Crystal  Space group  Case  Theory  Remark  Result
the intermediate in the aqueous cleavage of the Si-O bond of Si(NH2)(OH)2-OSiH3 (a cluster model of silicon oxynitride) by H2PO4⁻  -  3 further explicit waters, etchant at 1 mol/L, associative path; at this point: adduct  B3LYP-D4/C-PCM  -  length of the Si–O bond to the leaving group 1.669 Å
amorphous In-Ga-Zn-O (In:Ga:Zn = 1:3:6)  -  Zn atom (bonded to 4 O; 2.91 Å from the defect) at an O vacancy holding one H (charge +1; as H on metal; the missing O was bonded to 1 Ga and 3 Zn; nearest metals Zn at 1.8 Å, Zn at 1.8 Å, Zn at 2.7 Å, Zn at 2.9 Å and Ga at 2.9 Å)  r2SCAN  such values missed their lab check; a learned potential made the glass; includes a lasting rearrangement of the glass; the sign means little, as η is near 1  ⁶⁷Zn NMR quadrupolar coupling parameter C_Q -12.0 MHz; quadrupole asymmetry parameter η 0.90
β-phase ZrF4(100) with a single added ZrF4 unit  -  reaction Zr* + NMe3(g) → Zr(NMe3)* at the added Zr atom (originally bonded to 6 F), simulation cell with a 1.54 nm² cross-section parallel to the surface  rev-vdW-DF2//r²SCAN+rVV10  not checked against measurements  ligand-uptake reaction energy -1.36 eV
a-InZnO (In:Zn = 1:2)  -  Zn atom (bonded to 4 O; 3.59 Å from the defect) at an O vacancy holding one H (charge +1; as H on metal; the missing O was bonded to 2 In and 2 Zn; nearest metals Zn at 1.9 Å, In at 2.0 Å, Zn at 2.3 Å, In at 2.4 Å and Zn at 3.3 Å)  HSE06 on r²SCAN geometries  such values missed their lab check; a learned potential made the glass  ⁶⁷Zn NMR quadrupolar coupling parameter C_Q -16.3 MHz
reaction Ru(C6H6)(tmm)* → Ru(tmm)* + C6H6* on Ru(0001) precovered with 7.5 CO per nm²  -  1.59 nm² cell, tmm: trimethylenemethane  optB88-vdW//rev-vdW-DF2  the same calculation in rev-vdW-DF2 missed its lab check on clean surfaces' barriers; any barrier to entering the layer is left out; DFT didn't follow the whole path  apparent activation energy relative to the gas-phase reactant -0.66 eV
Al(CH3)3 on the Al/Rh-terminated (110) surface of RhAl at an initial PF3 coverage of 3.0 nm⁻²  -  1.01 nm² of surface per periodic cell  RPBE//rev-vdW-DF2  the same calculation in rev-vdW-DF2 missed its lab check on clean surfaces; a bond is so stretched that an adsorbate may be little more than its pieces; an adsorbed state may be short-lived  adsorption energy ΔE_ads (exothermic negative) 0.42 eV; ΔE_ads relative to the clean surface (positive = weaker adsorption) 0.84 eV
single V atom on free-standing monolayer 1H-MoTe2 with a single Mo vacancy  -  -  HSE06+rVV10 on r²SCAN+rVV10 geometries  not checked against measurements; leaving the opening costs more  energy barrier for passing through the monolayer from its lowest-energy site 5.57 eV
cubic Y2O3  Ia-3  Al on Y's site next to Ge on Y's site, charge 0, spin 1/2, on the Y site with 6 O at a mean 2.28 Å and the Y site with 6 O at a mean 2.28 Å, about C1 symmetry, nucleus: Y with 6 O at 2.25 to 2.37 Å, 3.79 Å from the atom with the most spin  PBEsol on HSE06 geometries  this charge is never the stable one; the isotropic part lacks core polarization  isotropic HFCC of ⁸⁹Y -8.78 MHz; ⁸⁹Y uniaxial hyperfine constant (A∥ − a_iso)/2 -0.88 MHz
ferroelectric orthorhombic HfO2  -  La-for-Hf substitution (LaHf), charge 0, spin 1/2, about C1 symmetry, nucleus: O with 1 O at 2.08 Å, 2 Hf at 2.09 to 2.10 Å and 1 La at 2.32 Å, with the most spin  r²SCAN on HSE06 geometries  a lower, rearranged state exists; the electron may be partly the host's own; in a test radical the isotropic part was over 25% off the all-electron value  isotropic ¹⁷O hyperfine constant A_iso -80.4 MHz; electron–nuclear dipolar coupling constant T for ¹⁷O (A∥ = A_iso + 2T) -81.0 MHz
octafluorocyclobutane adsorbed on fluorinated rutile SnO2(110), with 4.7 terminal F and 4.7 bridging F per nm²  -  non-dissociative adsorption, θ = 0.78 nm⁻²  r²SCAN+rVV10 in VASP  not checked against measurements; depends on the slab's thickness  adsorbate binding energy E_b (more negative = stronger binding) -0.52 eV
zinc-blende GaAs  F-43m  Be on Ga's site next to O on As's site, charge 0, C3v symmetry, local vibrational mode: the 2nd highest of 3, 2-fold degenerate  RPBE at r²SCAN's lattice  -  harmonic frequency calculated in the 64-atom host supercell with one k-point 389 1/cm
Al[CH3C(NCH3)2](C2H5) adsorbed at the Al-terminated (10-11) facet of Ni2Al3  -  Me-amd: N,N'-dimethylacetamidinate  optB88-vdW//rev-vdW-DF2  the same calculation in rev-vdW-DF2 missed its lab check  formation energy referenced to solid Al and gas-phase CH4, NH3 and H2 2.14 eV
cleavage by HF with HCl of the Si–O bond of Si(NH2)2(OH)–OSiH3, a silicon oxynitride cluster, in aqueous medium  -  associative reaction path, 1 M etchant as a preformed complex, 3 added explicit waters  PBE0-D3(BJ)/SMD//B3LYP-D4  this method missed its lab check; probably overstates the barrier, as another protonated group would leave first; another path, with a much lower barrier, may be taken instead  Gibbs free energy barrier at 25 °C (largest rise from the reactants or any preceding minimum) 35.6 kJ/mol; lg(k/s⁻¹) per bond from Eyring theory at 25 °C and c(preassociated etchant) = 1 mol/L 6.6
InGaZnO4  P2/m  complex formed by an Al-for-Zn substitution and a Zn vacancy (AlZn–VZn), ordered cation arrangement, net magnetization 1 μB (q = 0), 0 μB (q = -1)  r2SCAN  one charge is never the lowest (negative U)  configuration-coordinate difference ΔQ between the q = 0 and q = -1 equilibrium geometries 1.12 amu^½ Å; peak atomic displacement for the 0/-1 charge-state pair 0.05 Å
gas-phase ligand exchange MoO2(acac)2 + Al(CH3)2Cl → MoO2(acac)Cl + Al(acac)(CH3)2  -  acac: acetylacetonate  ωB97X-D3(BJ)  -  first reactant's reacting Mo–O bond length 2.00 Å; MBO(Mo–O) for the reacting bond in the first reactant 0.95; first reactant's Hirshfeld charge on molybdenum 0.93 e; length of the reacting Al–Cl bond in the second reactant 2.11 Å; second-reactant Mayer bond order for the Al–Cl bond that undergoes reaction 1.14; Hirshfeld atomic charge q(Al) in the second reactant 0.58 e
[MoO2(C6H5O2)2](aq) + H2O ⇌ [MoO2(C6H4O2)(C6H5O2)(H2O)]⁻(aq) + H⁺(aq)  -  ligand, in any protonation state: catecholate  r²SCAN-D4/SMD//B3LYP-D4 with no outer waters and a literature proton hydration energy  the same calculation in ωB97M-V/SMD missed its lab check; the method's mean absolute error on like measurements is 4.0 log units  pK_a at 25 °C -2.2